DFT results

| formula | system | functional | remark | dopant segregation energy referenced to the central layers of the film (negative values favour segregation) [eV per Al] |
|---|---|---|---|---|
| substrate-free (0001) slab of 6 cation planes cut from hexagonal La2O3 (space group P-3m1) | subsurface-doped with 1 Al for La per 53 Å² cell (second cation layer), 2×2, clean, cell for indices 3.9 × 3.9 × 6.1 Å | r2SCAN on r2SCAN+rVV10 geometries | the same calculation in r2SCAN+rVV10 missed its lab check | -0.191 |